DFT results

1. C2H5 adsorbed on the Al/Sc-terminated (111) surface of Al3Sc precovered with Al at 13.8 nm⁻², in-plane cell area 1.16 nm²: rev-vdW-DF2 (remark: this method missed its lab check on clean surfaces) energy of formation from CH4(g) and H2(g) 1.06 eV, ΔE_ads relative to the clean surface (positive = weaker adsorption) 0.13 eV
2. RhCp adsorbed on Rh(111) precovered with 7.9 CO per nm², in-plane cell area 1.01 nm²: r2SCAN+rVV10//rev-vdW-DF2 (remark: the same calculation in rev-vdW-DF2 missed its lab check on clean surfaces; the slab's lower magnetic state isn't used) formation energy, ΔE_form, using solid Rh, CH4 gas and H2 gas as references 5.24 eV, ΔE_ads relative to the clean surface (positive = weaker adsorption) -0.38 eV
3. N-for-O substitution in amorphous Ga-Zn oxide with 1 Ga to every 2 Zn, O site with original O–Zn bond lengths of 1.95, 1.97, 2.00 and 2.02 Å, EF at the CBM, referenced to ½N2 and ½O2: HISS (remark: a learned potential made the glass; not checked against measurements, and a related check on crystals missed; a single hole may be bound too weakly; one site in one model) formation energy in charge state 0 4.51 eV
4. self-trapped-hole peroxide state (q = +2) in amorphous InGaZnO4, on atoms within a few Å of an O site at the top of the valence band, originally bonded to Zn at 1.89 Å, Zn at 1.98 Å, Zn at 2.00 Å, Zn at 2.00 Å, Fermi level at the conduction band minimum, against the perfect film: r²SCAN (remark: a learned potential made the glass; not checked against measurements, and a related check on crystals missed; one site in one model; the holes would rather be in the valence band) formation energy in charge state +2 2.68 eV
5. a-In-Ga-Zn-O (In:Ga:Zn = 4:1:1) containing an F_i defect, site where it relaxes to a fluoride ion in the -1 charge state, F coordinated to Ga (1.88 Å) and In (2.32 Å), Fermi level at the CBM, relative to ½F2: HISS (remark: a learned potential made the glass; not checked against measurements; one site in one model) formation energy in charge state -1 -3.15 eV
6. CH3C(CH)CH2 adsorbed on Ru(10-15): optB88-vdW//rev-vdW-DF2 (remark: the same calculation in rev-vdW-DF2 missed its lab check) energy of formation from CH4(g) and H2(g) 2.39 eV
7. CH3CHI adsorbate on Mo(110) precovered with acetylacetonate (acac) at an areal density of 2.3 nm⁻², 1.75 nm² cell, acac: acetylacetonate: optB88-vdW//rev-vdW-DF2 (remark: the same calculation in rev-vdW-DF2 missed its lab check on clean surfaces; an adsorbed state may be short-lived) ΔE_form with CH4, HI and H2 gases as the energy reference 1.40 eV
8. CH2C/Cu(111): optB88-vdW//rev-vdW-DF2 (remark: the same calculation in rev-vdW-DF2 missed its lab check) energy of formation from CH4(g) and H2(g) 3.32 eV
9. CH3CH(CH2)NCHCNC(CH2)CH2/Ni(111): r2SCAN+rVV10//rev-vdW-DF2 (remark: the same calculation in rev-vdW-DF2 missed its lab check; its magnetic state may differ from rev-vdW-DF2's) ΔE_form with CH4, NH3 and H2 gases as the energy reference 8.81 eV
10. Cl-for-O substitution in amorphous In-Zn oxide with 1 In to every 2 Zn, O site, d(O–Zn) = 2.02, 2.04 Å and d(O–In) = 2.09, 2.16 Å in the defect-free cell, EF = E_CBM, chemical potentials from ½Cl2 and ½O2: r²SCAN (remark: a learned potential made the glass; not checked against measurements; one site in one model) formation energy in charge state +1 1.18 eV
11. an interstitial N2 molecule in amorphous In-Ga-Zn oxide (In:Ga:Zn = 1:3:2), at a site beside a void where it rests at charge 0 as an N2 molecule, with N bonded to no metal, and N bonded to no metal, Fermi level at the conduction band minimum, against N2 gas: DD-PBE0 (remark: a learned potential made the glass; not checked against measurements; without dispersion; one site in one model) formation energy in charge state 0 1.00 eV
12. a-In-Ga-Zn-O (In:Ga:Zn = 3:2:1) containing an O_i defect, εF at the CBM, chemical potential from ½O2, site with a peroxo group for q = 0, binding Ga (1.86 Å) and In (2.18 Å) through one O, Ga (2.16 Å) and In (2.17 Å) through the other: r²SCAN (remark: a learned potential made the glass; not checked against measurements, and a related check on crystals missed; one site in one model) formation energy in charge state 0 0.48 eV, formation energy in charge state -2 -0.41 eV
13. CCHCHCHC(C)O adsorbed on Ir(211): r2SCAN+rVV10//rev-vdW-DF2 (remark: the same calculation in rev-vdW-DF2 missed its lab check) ΔE_form with CH4, H2O and H2 gases as the energy reference 6.62 eV
14. CH3C(O)CHCC adsorbed on Si-terminated CoSi2(111): r2SCAN+rVV10//rev-vdW-DF2 (remark: the same calculation in rev-vdW-DF2 missed its lab check; the surface itself rearranges) ΔE_form with CH4, H2O and H2 gases as the energy reference 6.27 eV
15. H interstitial near the amorphous HfO2/amorphous InGaZn4O7 interface, depth 2.7 Å in a-HfO2 from interface 1, 1 O bonds at charge +1, 1 Ga + 1 Zn bonds at charge -1, Fermi level at the a-InGaZn4O7 valence-band maximum, referenced to H2 molecules: HISS (remark: one site in one model; not checked against measurements) defect formation energy in charge state +1 -3.99 eV, defect formation energy in charge state 0 2.41 eV
16. SiClF2 on the Mo/Si-terminated (110) surface of tetragonal MoSi2: RPBE//rev-vdW-DF2 (remark: the same calculation in rev-vdW-DF2 missed its lab check) formation energy (gas-phase reference states: HF, SiH4, HCl, H2) -3.59 eV
17. O vacancy near the SiO2/strained-Si0.75Ge0.25(001) interface, strain set by Si, 0.3 Å into the Si0.75Ge0.25 from interface 1, at a site bonded to 2 Si, Fermi level at the VBM of Si0.75Ge0.25, against O2 molecules: HSE06 (remark: one site in one model; not checked against measurements) defect formation energy in charge state 0 4.99 eV
18. F interstitial in amorphous Ga2O3, fluoride site in the -1 state, F bound to 2 Ga (1.95, 1.98 Å), EF at the CB edge, ref. ½F2: HSE06 (relaxed in HSE06) (remark: a learned potential made the glass; not checked against measurements; one site in one model) formation energy in charge state -1 -3.84 eV
19. oxygen vacancy in amorphous indium–gallium–zinc oxide (In:Ga:Zn atomic ratio 1:3:6), average of 3 sites, O surrounded by 1 In + 3 Zn, Fermi level set to the CBM, referenced to ½O2: HSE06 (remark: a learned potential made the glass; not checked against measurements) formation energy in charge state +2 3.23 eV
20. SiN adsorbed on Ru/Si-terminated CsCl-type RuSi(110): r2SCAN+rVV10//rev-vdW-DF2 (remark: the same calculation in rev-vdW-DF2 missed its lab check) ΔE_form with NH3, SiH4 and H2 gases as the energy reference 0.21 eV
21. atomic Zr adsorbed on Si-terminated ZrSi2(021) (axes c < a < b): r2SCAN+rVV10//rev-vdW-DF2 (remark: the same calculation in rev-vdW-DF2 missed its lab check) formation energy with respect to Zr(s) -0.54 eV
22. atomic H adsorbed on Al-terminated Al3Ti(110): RPBE//rev-vdW-DF2 (remark: the same calculation in rev-vdW-DF2 missed its lab check) formation energy referenced to gas-phase H2 0.01 eV
23. SiH3* on acac-precovered NiSi(111) (mixed Ni–Si termination, 1.9 acac ligands/nm²), 1.54 nm² cell, acac: acetylacetonate: rev-vdW-DF2 (remark: this method missed its lab check on clean surfaces) energy of formation from SiH4(g) and H2(g) -0.75 eV
24. F occupying the oxygen site in amorphous 1:2:1 In-Ga-Zn oxide, site: O, original neighbors: Ga 1.95 Å, Ga 1.98 Å, Zn 2.03 Å, In 2.16 Å, Fermi level: CBM, reference states: ½F2 and ½O2: HISS (remark: a learned potential made the glass; not checked against measurements; one site in one model; includes a lasting rearrangement of the glass) formation energy in charge state +1 -0.43 eV